Computed values

Compound & Symmetry & Theory & Density ρ [g/cc] & Energy above the lowest-energy combination of other phases [meV/atom] & Energy of cohesion [eV atom⁻¹] \\
\hline
RhSc$_3$O$_6$ & R$\bar{3}$ & r²SCAN & 4.77 & 5 & 6.57 \\
Sr(SCN)2 & C2/c & r2SCAN+rVV10 & 2.60 & 143 & 5.31 \\